Simulation summary

Crystal  System  Method  Remark  Shortest edge of the pseudocubic cell [Å]  Middle edge of the pseudocubic cell [Å]  Longest edge of the pseudocubic cell [Å]
tetragonal (P42/nmc) HfO2 with Nb on 3.12% of the cation sites and N on 1.56% of the anion sites  stress-free, one quasi-random Hf31NbO63N cell  HSE06  not checked against measurements; the tetragonal cell is distorted, and is tetragonal only on average  5.068  5.089  5.207